Q: What does DD-PBE0 on HSE06 geometries give for Cd at the Ga position in β-Ga₂O₃ (C2/m, #12) (charge 0, spin 1/2, on the Ga site with 6 O at a mean 2.00 Å, about C1 symmetry, nucleus: Ga with 6 O at 1.94 to 2.03 Å, 2.02 Å from the atom with the most spin) (remark: the isotropic part lacks core polarization)?
A: The isotropic hf interaction constant a of ⁶⁹Ga is -45.5 MHz and the anisotropic part (A∥ − a_iso)/2 of the ⁶⁹Ga hyperfine interaction is 0.17 MHz.